Computed values

Q: What does HSE06 hybrid DFT give for a zinc substitutional on gallium in YCu3Ga2 (P6/mmm) (1 out of 12)?
A: The mean density of states in a window of roughly ±0.4 eV centred on EF is 0.390 states/eV per atom.

Q: What does r2SCAN meta-GGA give for V (Im-3m)?
A: The mean density of states in a window of roughly ±0.4 eV centred on EF is 1.590 states/eV per atom.

Q: What does DFT (PBEsol) give for Hf4Zr2CN5 (C2/m)?
A: The mean density of states in a window of roughly ±0.4 eV centred on EF is 0.267 states/eV per atom, the Hill-averaged shear modulus GH is 176.0 GPa, the VRH-averaged elastic modulus E is 434.3 GPa, the Poisson's ratio νH in the Hill approximation is 0.234, the speed of sound (longitudinal, polycrystalline) is 6.614 km/s and the vt (polycrystal) is 3.897 km/s.

Q: What does DFT (PBEsol) give for a neutral silicon vacancy in Sr5Si2Bi (I4/mcm) (32-site supercell) (remark: doubtful: it relaxed to a cell whose proportions differ from the given one's by over 8%)?
A: The mean density of states in a window of roughly ±0.4 eV centred on EF is 0.476 states/eV per atom.

Task: estimate the rev-vdW-DF2 result for a carbon substitutional on phosphorus in SrGe2P2 (R-3m) (1 out of 14).
Answer: mean density of states in a window of roughly ±0.4 eV centred on EF 0.112 states/eV per atom

Task: estimate the HISS result for a neutral lanthanum vacancy in La2Pd4Sb3As (P-4m2) (30-site supercell).
Answer: mean density of states in a window of roughly ±0.4 eV centred on EF 0.358 states/eV per atom

Task: estimate the r2SCAN+SOC result for a neutral Mo vacancy in V2MoB6 (P6/mmm) (54-atom cell).
Answer: mean density of states in a window of roughly ±0.4 eV centred on EF 0.382 states/eV per atom

Q: What does HSE06 hybrid DFT give for SmBi2O4Br (P4/mmm)?
A: The mean density of states in a window of roughly ±0.4 eV centred on EF is 0.270 states/eV per atom, the spin polarization near the Fermi level is 100 % and the maximum local spin moment is 4.973 μ_B.

Task: estimate the HLE17 result for Ta3B2 (P4/mbm).
Answer: mean density of states in a window of roughly ±0.4 eV centred on EF 0.301 states/eV per atom

Q: What does r2SCAN+rVV10 give for P substituting for B in Co2B (I4/mcm) (1 in 8)?
A: The mean density of states in a window of roughly ±0.4 eV centred on EF is 0.704 states/eV per atom, the spin polarization near the Fermi level is -64.96 %, the total spin moment ms of the cell is 20.41 μ_B and the maximum local spin moment is 1.459 μ_B.

Q: What does HSE06 hybrid DFT give for neutral gallium on the palladium site (site 5 of 5) in VPd14Ga (P4/mmm) (32-site supercell)?
A: The mean density of states in a window of roughly ±0.4 eV centred on EF is 0.573 states/eV per atom.

Q: What does AM05 give for BaAg2Sn2 (Fmmm)?
A: The mean density of states in a window of roughly ±0.4 eV centred on EF is 0.385 states/eV per atom.

Q: What does LDA+SOC give for a niobium substitutional on uranium in UReB4 (Cmmm) (1 out of 4)?
A: The mean density of states in a window of roughly ±0.4 eV centred on EF is 0.577 states/eV per atom.

Task: estimate the r2SCAN meta-GGA result for Nb2RuPd5 (Pbam).
Answer: mean density of states in a window of roughly ±0.4 eV centred on EF 0.598 states/eV per atom

Task: estimate the HSE06 hybrid DFT result for Fe substituting for Al in purple plague (AuAl2) (Fm-3m) (1 in 16).
Answer: mean density of states in a window of roughly ±0.4 eV centred on EF 0.288 states/eV per atom, spin polarization near the Fermi level -5.22 %, total spin moment ms of the cell 3.274 μ_B and maximum local spin moment 3.610 μ_B

Task: estimate the HSE06 hybrid DFT result for WSi2C3 (P3m1).
Answer: mean density of states in a window of roughly ±0.4 eV centred on EF 0.210 states/eV per atom

Task: estimate the SOGGA result for a magnesium substitutional on indium in Y5Ag2In (I4/mcm) (1 out of 4).
Answer: mean density of states in a window of roughly ±0.4 eV centred on EF 1.276 states/eV per atom

Q: What does HSE06 hybrid DFT give for a neutral Mo vacancy in MoCuAl4 (I4/mmm) (24-atom cell)?
A: The mean density of states in a window of roughly ±0.4 eV centred on EF is 0.280 states/eV per atom.

Q: What does HSE06 hybrid DFT give for a neutral indium vacancy (site 6 of 6) in In3N2P (P3m1) (36-site supercell)?
A: The mean density of states in a window of roughly ±0.4 eV centred on EF is 0.274 states/eV per atom.

Q: What does BEEF-vdW give for Ca4Ag3AuPb8 (I-42m)?
A: The mean density of states in a window of roughly ±0.4 eV centred on EF is 0.486 states/eV per atom.

Task: estimate the DFT (PBEsol) result for a mercury substitutional on zinc (site 3 of 3) in Zn7Al (P-6m2) (1 out of 21) (remark: doubtful: it relaxed to a cell whose proportions differ from the given one's by over 8%).
Answer: mean density of states in a window of roughly ±0.4 eV centred on EF 0.228 states/eV per atom

Task: estimate the SOGGA result for Hf4NiAl (P4/mcc).
Answer: mean density of states in a window of roughly ±0.4 eV centred on EF 1.216 states/eV per atom

Task: estimate the BEEF-vdW result for As substituting for Si (6-fold site) in Zr10Si7 (P-31m) (1 in 21).
Answer: mean density of states in a window of roughly ±0.4 eV centred on EF 0.598 states/eV per atom

Task: estimate the TM result for a tungsten substitutional on palladium in PdAl2 (Fm-3m) (1 out of 16) (remark: doubtful).
Answer: mean density of states in a window of roughly ±0.4 eV centred on EF 0.383 states/eV per atom